DFT results

Formula, Symmetry, System, Theory, Remark, Result
anatase (TiO2), -, "nearest-neighbor Al_Ti–N_O pair, charge +1, spin 1/2, about Cs symmetry, nucleus: Ti with 5 O at 1.87 to 2.02 Å and 1 N at 1.95 Å, 1.95 Å from the atom with the most spin", r2SCAN on HSE06 geometries, -, nuclear quadrupole coupling constant CQ of ⁴⁷Ti 30.9 MHz; spin density integrated over the atom's Voronoi cell 0.011 electrons
monoclinic HfO2, P21/c, "nearest-neighbor S_O–Ti_Hf pair, charge +1, spin 1/2, on the O site with 3 Hf at a mean 2.08 Å, about C1 symmetry, nucleus: Ti with 6 O at 1.87 to 2.45 Å and 1 S at 2.32 Å, part of the defect, 2.32 Å from the atom with the most spin", DD-PBE0 on HSE06 geometries, not checked against measurements; this charge is never the stable one, nuclear quadrupole coupling constant CQ of ⁴⁷Ti -36.9 MHz
HfSiO4, I41/amd, "nearest-neighbor N_O–Ti_Hf pair, charge 0, spin 1/2, about Cs symmetry, nucleus: Ti with 7 O at 2.01 to 2.27 Å and 1 N at 2.06 Å, part of the defect, 2.06 Å from the atom with the most spin", PBEsol on HSE06 geometries, not checked against measurements, nuclear quadrupole coupling constant CQ of ⁴⁷Ti 36.8 MHz